1. TaW5Mo2 (Pm): r2SCAN density of states within about 0.4 eV of the Fermi level 0.417 states/eV per atom
2. PdNiSi2 (P21/m), (110) surface, 8.6 Å film: PBEsol mean distance to the nearest neighbour 2.264 Å, distance between the film's outermost nuclei 7.581 Å, shortest distance between two atoms 2.172 Å